Simulation summary

r2SCAN gives Zn at the C position in 4H-silicon carbide (P6_3mc) (site 2b, first coordination shell 4 × Si, average site–Si distance 1.88 Å) (remark: this charge state isn't settled) a distance from the Zn atom to its nearest neighbour, Si (charge +2) of 2.20 Å, a displacement of the Zn atom from the lattice site (charge +2) of 0.08 Å, a distance from the Zn atom to its nearest neighbour, Si (charge 0) of 2.12 Å and a displacement of the Zn atom from the lattice site (charge 0) of 0.07 Å.